| formula | space group | theory | calculated bandgap [eV] |
|---|---|---|---|
| K3U4O12 | Im-3m | hybrid DFT (HSE06) | 1.53 |